DFT results

vacancy-compensated Mg-doped ZrO₂ in the antipolar Pbca structure, 6.25% Mg on cation sites, 3.12% V_O on O sites, epitaxial constraint: polar phase (111), biaxial strain -2%, orientation of lowest energy for this phase, 1 SQS, Zr₃₀Mg₂O₆₂ by r2SCAN+rVV10 -> effective CN of Mg 5.7, mean bond length around Mg 2.111 Å, effective CN of Zr 6.7, mean bond length around Zr 2.135 Å, effective CN of O 3.4, mean bond length around O 2.133 Å